First-principles data

compound; symmetry; system; method; remark; result
TiGeSe6; P-1; V substituting for Ti, 1 in 4; LDA; -; "net spin moment of the cell 1 μB; largest spin moment on one atom 1.149 μB"
CaHgBr2; R-3m; -; r²SCAN; -; lowest optical phonon at the zone centre (negative if imaginary) 15.82 cm⁻¹
Ba2PdAu3Zn4; P-4m2; neutral v_Au (5-fold site), 30 atoms per supercell, pure elements as reference; MACE-MPA-0 (machine-learned potential); -; formation energy 1.5 eV
Hf5Te4; I4/m; Mo_Hf (12-fold site), Mo doping level: 20%; r²SCAN; -; "lattice constant a 10.49 Å; lattice constant c 3.861 Å; mean distance from the doped site to its 12 nearest neighbours 3.001 Å; change in volume per atom -2.441 %"
YHBrI; -; neutral Br vacancy in a sheet, 36-atom cell; PBEsol; doubtful; ionization energy 4.0 eV
MnTe2; P-3m1; sheet, 3-layer slab; rVV10; -; "mean distance to the nearest neighbour 2.723 Å; height between the outermost atoms 15.38 Å; mean spacing of the layers 6.142 Å"
Zr2RhAu6; C2/m; (0 1 0) face, t_film = 3.8 Å; r²SCAN; -; surface energy 1.4 J/m²
Ca2Pt7GaP3; F222; -; SCAN+rVV10; -; density of states within about 0.4 eV of the Fermi level 0.321 states/eV per atom
Ag9PdCu6; Pm; closely spaced dopants; SG4; doubtful: it includes the strain energy of another functional's geometry; interaction energy of the pair (negative for attraction) 0.136 eV
Ag4CuNiAl2Te8; C2; -; PET-OMat-S (machine-learned potential); -; formation energy -0.2 eV per atom
SbTe5; P2/m; P substituting for Sb, 1 in 4; HSE06; doubtful: the cells may differ in a second way, such as a distortion that only some of them made, so their differences needn't come from the stated change; density of states within about 0.4 eV of the Fermi level 0.248 states/eV per atom
RuPtGa2; P4/mmm; neutral v_Ru, 32-atom supercell; r²SCAN; -; largest shift of a host atom 0.067 Å
InGa5P3Sb3; P1; neutral In_i, 24 atoms per supercell, pure elements as reference; SCAN; doubtful: it includes the strain energy of another functional's geometry; formation energy 2.2 eV
SrCu3; R-3m; (11-20) surface, 6.2 Å film; r²SCAN; -; density of states within about 0.2 eV of the Fermi level 0.363 states/eV per atom
Ni6Zn2N; P4/mmm; -; r²SCAN; -; "lattice constant a 3.686 Å; lattice constant c 7.030 Å"
Y2ScInN4; C2/m; neutral v_Sc (site 1 of 2), 32 atoms per supercell, pure elements as reference; HSE06; doubtful: it includes the strain energy of another functional's geometry; formation energy 9.7 eV
Sc2HfGe2; P4/mbm; (1 0 0) face, t_film = 14.2 Å; HSEsol; -; density of states within about 0.2 eV of the Fermi level 0.780 states/eV per atom
Ta2Mo; C2/m; (1 0 0) face, t_film = 8.0 Å; r2SCAN+SOC; -; work function 3.9 eV
MnNiN2; I-42d; Cu_Ni, on 1 of 8 sublattice sites; optB88-vdW; doubtful: it includes the strain energy of another functional's geometry; substitution energy 0.7 eV
Ag8P; I4/mmm; -; r²SCAN; -; formation energy 0.1 eV per atom
MgIr2In; Fm-3m; (110) surface, 6.7 Å film; optB88-vdW; -; density of states within about 0.2 eV of the Fermi level 0.693 states/eV per atom
BaFeCoP2; I-4m2; neutral Co_Fe, 25 atoms per supercell, pure elements as reference; HSE06; doubtful: it includes the strain energy of another functional's geometry; formation energy -0.6 eV
Sr2ZnO3; Immm; -; PBEsol; -; "shear modulus (Hill average) 51.02 GPa; Young's modulus (Hill average) 131.1 GPa; Poisson's ratio (Hill average) 0.285; longitudinal speed of sound in a polycrystal 5.591 km/s; transverse speed of sound in a polycrystal 3.068 km/s; elastic Debye temperature 415.3 K"
Zr3TiNb2Sn2Pb; Amm2; -; HSE03+SOC; -; calculated band gap 0.0 eV
MgScNi; Cmcm; (0 0 1) face, t_film = 3.8 Å; r²SCAN; -; surface energy 1.3 J/m²
Zr2Al3; Fdd2; (1 0 0) face, t_film = 9.6 Å; HSE06; -; calculated band gap 0.0 eV
MgCd3Sn2O8; Pm; neutral O_i, 56-atom supercell; M06-SX; -; "calculated widest gap near the Fermi level 2.833 eV; calculated gap between filled and empty levels 2.833 eV"
ScInSe2; R3m; (11-20) face, t_film = 7.6 Å; HSE06; -; calculated band gap 1.3 eV
Sc3AsTe; P21/m; (0 1 0) face, t_film = 5.9 Å; r2SCAN+rVV10; -; calculated band gap 0.0 eV
YZrBi; I4/mmm; (1 0 0) face, t_film = 4.3 Å; mBEEF; -; density of states within about 0.2 eV of the Fermi level 1.659 states/eV per atom
VAl12; Im-3; neutral Va_Al, 52-atom supercell; PBEsol; -; "density of states within about 0.4 eV of the Fermi level 0.546 states/eV per atom; largest spin moment on one atom 0.000 μB"
TiVAl2; P4/mmm; -; PBEsol; -; density of states within about 0.4 eV of the Fermi level 0.780 states/eV per atom